Simulation summary

| Formula | Symmetry | Method | Remark | Result |
|---|---|---|---|---|
| Ba3Ga2Se6 | C2/c | r2SCAN+rVV10 | - | single-crystal elastic constant C11 78.8 GPa; single-crystal elastic constant C12 15.9 GPa; single-crystal elastic constant C13 15.6 GPa; single-crystal elastic constant C22 64.1 GPa; single-crystal elastic constant C23 24.8 GPa; single-crystal elastic constant C33 47.4 GPa |
| SrBi$_{2}$TiO$_{6}$ | R3 | r²SCAN | elastically unstable | single-crystal elastic constant C11 143 GPa; single-crystal elastic constant C12 138 GPa; single-crystal elastic constant C13 37.8 GPa; single-crystal elastic constant C33 78.4 GPa; single-crystal elastic constant C44 22.1 GPa; single-crystal elastic constant C14 -6.3 GPa |